According to r2SCAN+SOC, Sc6Sn2O (Fm-3m) has a density of states within about 0.4 eV of the Fermi energy of 1.127 states/eV per atom.
According to HSE06, the neutral Bi self-interstitial (Biᵢ) in Ba₄BiSe₂ (barium bismuth selenide) (I4₁/amd) (supercell of 28 atoms) has a density of states within about 0.4 eV of the Fermi energy of 0.409 states/eV per atom.